Crystal, Symmetry, System, Functional, Remark, Result
TiIrPdCu, F-43m, -, r²SCAN+SOC, -, average DOS within approximately ±0.2 eV of the Fermi level 0.306 states/eV per atom; mean Fermi speed 3.825 10⁵ m/s
rhombohedral yttrium nitride Y3N2, "R-3m, #166", -, rVV10, -, average DOS within approximately ±0.2 eV of the Fermi level 0.654 states/eV per atom
cubic nickel tin nitride Ni3SnN, "Pm-3m, #221", -, optB88-vdW, -, average DOS within approximately ±0.2 eV of the Fermi level 0.828 states/eV per atom
tetragonal intermetallic Sr4ZnIn, "P4/mmm, #123", -, HSE06, -, average DOS within approximately ±0.2 eV of the Fermi level 0.660 states/eV per atom
orthorhombic intermetallic Nb2TiMo3, "Cmm2, #35", -, r2SCAN, -, average DOS within approximately ±0.2 eV of the Fermi level 0.966 states/eV per atom; intraband plasma frequency ωp (isotropic average) 5.973 eV; (ρλ)_avg over directions 7.476 10⁻¹⁶ Ω m²
RbSrMg4, F-43m, on the lattice of BaSrMg4, mBEEF, doubtful, average DOS within approximately ±0.2 eV of the Fermi level 0.780 states/eV per atom
orthorhombic intermetallic WPd2, "Immm, #71", "+3% biaxial strain in the (001) plane, other dimensions held", HSEsol, -, average DOS within approximately ±0.2 eV of the Fermi level 0.430 states/eV per atom; mean Fermi speed 6.603 10⁵ m/s; elastic strain energy 50.58 meV atom⁻¹; direction-averaged in-plane stress σip (positive for tension) 17.32 GPa
tetragonal intermetallic Ti4RuAg, "P4/mmm, #123", -, LDA, -, average DOS within approximately ±0.2 eV of the Fermi level 0.603 states/eV per atom
tetragonal calcium platinum gallium silicide CaPt2GaSi, "I4mm, #107", -, LAK, -, average DOS within approximately ±0.2 eV of the Fermi level 0.494 states/eV per atom
SrLaZn2Sb2, P-3m1, on the lattice of SrLaCu2Sb2, PBEsol, -, average DOS within approximately ±0.2 eV of the Fermi level 0.566 states/eV per atom; intraband plasma frequency ωp (isotropic average) 3.383 eV; in-plane Drude plasma frequency 3.398 eV; (ρλ)_avg over directions 19.93 10⁻¹⁶ Ω m²; ρ0λ within the basal plane 21.11 10⁻¹⁶ Ω m²
tetragonal intermetallic CrCu5, "P4/mmm, #123", on the lattice of CrNi5, r2SCAN, -, average DOS within approximately ±0.2 eV of the Fermi level 0.488 states/eV per atom
monoclinic ordered Mo0.5W1.5Ta, "P2/m, #10", -, r2SCAN, -, average DOS within approximately ±0.2 eV of the Fermi level 0.457 states/eV per atom; intraband plasma frequency ωp (isotropic average) 6.691 eV; (ρλ)_avg over directions 9.483 10⁻¹⁶ Ω m²
tetragonal intermetallic Ti4CuGa, "I422, #97", -, LDA, -, average DOS within approximately ±0.2 eV of the Fermi level 1.367 states/eV per atom
tetragonal intermetallic MgTi2Pd3, "P4/mmm, #123", -, r²SCAN+D3(BJ), -, average DOS within approximately ±0.2 eV of the Fermi level 0.979 states/eV per atom
Al4Sb3As, R-3m, at 6 GPa, vdW-DF3-opt2, -, average DOS within approximately ±0.2 eV of the Fermi level 0.396 states/eV per atom
tetragonal calcium silver indium sulfide CaAg2InS4, "I-42m, #121", -, BEEF-vdW, -, average DOS within approximately ±0.2 eV of the Fermi level 0.173 states/eV per atom